Calculations on substitutional Be on the Ga sublattice at an anti-phase boundary on (110) in gallium(III) phosphide (F-43m) (after in-plane rigid-body translation from the ideal structure, charge state -1, relative to the same site in the bulk) with HSE06 on r2SCAN geometries (VASP) (remark: not checked against measurements) yield a site energy ΔE with a coordination shell of 3 P and 1 Ga, 0.9 Å from the central plane of the planar defect of 0.298 eV, a site energy at 2.9 Å from the fault center with 4 P neighbors of 0.021 eV and a site energy at 4.9 Å from the fault center with 4 P neighbors of -0.007 eV.
Calculations on the reaction Mo(CH2CHCH2)Cp(CO)2* + O* → Mo(CH2CCH2)Cp(CO)2* + OH* on Mo(111) with r2SCAN+rVV10//rev-vdW-DF2 (remark: this method puts whole depositions too far uphill) yield a reaction energy at infinite separation of the adsorbed species of -0.83 eV.